Computed values

Q: What does BEEF-vdW give for ScTe (P4/nmm) (remark: doubtful: it includes the strain energy of another functional's geometry)?
A: The enthalpy of formation is -1.08 eV/atom.

Task: estimate the r2SCAN+SOC result for Ag₂Au₅In₃ (C2/c) (remark: doubtful: it includes the strain energy of another functional's geometry).
Answer: enthalpy of formation -0.13 eV/atom

Task: estimate the r2SCAN+D3(BJ) result for ordered Hf₀.₅Zr₀.₅Ge (Pmc2₁).
Answer: enthalpy of formation -0.83 eV/atom

Task: estimate the r2SCAN+rVV10 result for Zr2Pt2TeS2Se5 (Pm).
Answer: enthalpy of formation -0.93 eV/atom

Task: estimate the rev-vdW-DF2 result for Hf3ZrSn2S4Se8 (Cm).
Answer: enthalpy of formation -1.10 eV/atom

Task: estimate the DFT-HSE06 result for Rb2TlFeO4 (I-4) (remark: not the ground state).
Answer: enthalpy of formation -1.33 eV/atom

Q: What does DFT-r2SCAN give for Ca3Zn (Pnma)?
A: The enthalpy of formation is -0.12 eV/atom.

Task: estimate the DFT-r2SCAN result for SiTa₃V₂ (Cmmm).
Answer: enthalpy of formation -0.18 eV/atom

Task: estimate the DFT-r2SCAN result for Mg3Y3Ir2Au (P-62m).
Answer: enthalpy of formation -0.73 eV/atom

Q: What does DFT-HSE06 give for MgNiO₃ (R3̄)?
A: The enthalpy of formation is -1.58 eV/atom.

Task: estimate the DFT-r2SCAN result for Mo₂N₄Na₈O₃S (P1).
Answer: enthalpy of formation -1.18 eV/atom

Task: estimate the DFT-HSE06 result for Zr4VIrGa2 (I4/mmm) (remark: doubtful: it includes the strain energy of another functional's geometry).
Answer: enthalpy of formation -0.54 eV/atom

Q: What does rev-vdW-DF2 give for CN₂Na₂ (C2/m) (remark: doubtful: it includes the strain energy of another functional's geometry)?
A: The enthalpy of formation is -0.55 eV/atom.

Task: estimate the PET-MAD-S 1.6 (machine-learned potential) result for InRuSiZr₆ (P6̄).
Answer: enthalpy of formation -0.51 eV/atom

Q: What does WC give for Ca₂GeP₂ (Cmc2₁) (remark: doubtful: it includes the strain energy of another functional's geometry)?
A: The enthalpy of formation is -0.88 eV/atom.

Q: What does r2SCAN+SOC give for HgLiTe₂Tl (C2/m) (remark: doubtful: it includes the strain energy of another functional's geometry)?
A: The enthalpy of formation is -0.51 eV/atom.